CaCuVO4 in Cmcm by the study of doping limits (r²SCAN, against HSE06's band edges) => n-type doping limit below the conduction band minimum 1.52 eV
Mo₂O₆Sc(10-1) surface in #4 by r²SCAN+U => H adsorption energy at an anion site -1.16 eV
Ni3Pt4 in R3 by PBEsol => net magnetization 0.47 μB/atom
Ag2MgSiS4 in I-42m by HSE06 => calculated electronic band gap 2.64 eV
P₁₆PbSr₁₆Zn₇ in #1 by HSEsol => calculated electronic band gap 0.94 eV
La₂Pd₁₂Si₇ in #147 by r2SCAN => K0 155 GPa
HgGa4As4Se in R3m by HSE06 => calculated lowest direct bandgap 0.90 eV
ZnBeO2 in Pna21, (100) surface by r²SCAN+rVV10 (remark: about 0.5 eV more on a face of like energy) => ionisation potential from a semi-local functional 6.71 eV, electron affinity (semilocal DFT) 3.20 eV
Pt5CdP in P4/mmm, (001) surface by r2SCAN => meta-GGA (r2SCAN) adsorption energy for *O 0.137 eV, OOH adsorption energy (r2SCAN) 3.03 eV, E_ads(O) − E_ads(OOH) (r²SCAN) -2.90 eV
In₆O₁₂W in #148 by HSE06 => smallest vertical energy difference, up to 5 eV, between the electron band and the next band near the conduction band edge in HSE06 0.85 eV
Mn₃Ni in #25 by r2SCAN (remark: the magnetic order is undecided) => maximum local moment m_max 3.63 Bohr magnetons, volume magnetization μ0M 0.00 T, spin polarization ratio at the Fermi energy (absolute value) 0.00 %, energy of the lowest non-ferromagnetic order relative to the ferromagnetic state -185 meV per magnetic atom
AgMg₄Sr in #51 by r2SCAN => volume per atom 26.0 Å³/atom